{"formula": "rhombohedral Sc2SnTe", "sg": "No. 160", "xc": "PET-MAD-S 1.6 (machine-learned potential)", "lowest optical phonon at the zone centre (negative if imaginary) [cm⁻¹]": 102.0}
{"formula": "CsCl-type CoSi", "sg": "Pm-3m", "case": "+2.25% shear strain between [001] and [110]", "xc": "PBEsol", "lowest optical phonon at the zone centre (negative if imaginary) [cm⁻¹]": 254.5}
{"formula": "tetragonal Cs2MgPbS4", "sg": "No. 121", "xc": "PBEsol+D3", "lowest optical phonon at the zone centre (negative if imaginary) [cm⁻¹]": 56.66}
{"formula": "orthorhombic AgAl3", "sg": "No. 47", "case": "on the lattice of NiAl3", "xc": "BEEF-vdW", "lowest optical phonon at the zone centre (negative if imaginary) [cm⁻¹]": 137.3}
{"formula": "trigonal Zn6S3Se2Te", "sg": "No. 157", "xc": "PBEsol", "lowest optical phonon at the zone centre (negative if imaginary) [cm⁻¹]": 56.16}
{"formula": "rhombohedral CsAsS2", "sg": "No. 166", "xc": "vdW-DF-C09", "lowest optical phonon at the zone centre (negative if imaginary) [cm⁻¹]": 45.12}
{"formula": "Ti2Se", "sg": "P63/mmc", "case": "-3.6% biaxial strain in the (0001) plane", "xc": "SevenNet-l3i5 (machine-learned potential)", "lowest optical phonon at the zone centre (negative if imaginary) [cm⁻¹]": 83.35}
{"formula": "cubic ScTiNi4", "sg": "No. 216", "xc": "r2SCAN", "lowest optical phonon at the zone centre (negative if imaginary) [cm⁻¹]": 76.14}
{"formula": "tetragonal BaPt2As", "sg": "No. 122", "case": "-1% uniaxial strain along [110]", "xc": "r2SCAN", "lowest optical phonon at the zone centre (negative if imaginary) [cm⁻¹]": 18.08}
{"formula": "FrRuF6", "sg": "R-3", "xc": "HSE06", "remark": "doubtful: two programs disagree under PBEsol", "lowest optical phonon at the zone centre (negative if imaginary) [cm⁻¹]": 20.52}
{"formula": "Sn3MgO4", "sg": "Amm2", "xc": "rVV10", "lowest optical phonon at the zone centre (negative if imaginary) [cm⁻¹]": 74.12}
{"formula": "orthorhombic ThSF2", "sg": "No. 59", "xc": "HSE06", "lowest optical phonon at the zone centre (negative if imaginary) [cm⁻¹]": 69.61}